DFT results

A pair made of a Lu substitutional on Hf and a Lu substitutional on Hf in monoclinic hafnium dioxide (charge -1, spin 1/2, about C1 symmetry) was studied in r²SCAN on HSE06 geometries (remark: this charge is never the stable one), where its net spin on all the Hf atoms equals -0.03 electrons, its net spin on all the Lu atoms equals 0.01 electrons and its net spin on all the O atoms equals 1.01 electrons.
Within hybrid DFT (HSE06), a pair made of a La substitutional on Zr and a N substitutional on O in hafnium zirconate (HfZrO4) in Pc (polar orthorhombic phase, Hf and Zr in alternate (001) planes, charge +1, spin 1/2, on the O site with 2 Hf and 2 Zr at a mean 2.19 Å, about C1 symmetry) is found to have a net spin on all the Hf atoms of 0.00 electrons, a net spin on all the La atoms of 0.00 electrons, a net spin on all the N atoms of 0.67 electrons, a net spin on all the O atoms of 0.34 electrons and a net spin on all the Zr atoms of 0.00 electrons.